Formula & Symmetry & System & Functional & Remark & Result \\
\hline
orthorhombic dithorium oxide phosphate (Th2O(PO4)2) & No. 64 & C-for-O substitution, at (x, y, z) = (0.17, 0.18, 0.42), Wyckoff 16g & DD-RSH-CAM & further charges may be stable & (-2/-1) charge transition level above the VBM 6.48 eV; (-2/-1) charge transition level below the CBM 2.79 eV \\
tetragonal Ag2ZnSnTe4 & No. 82 & H interstitial & HSE06 & - & (-1/+1) charge transition level above the VBM 0.72 eV; (-1/+1) charge transition level below the CBM 0.16 eV \\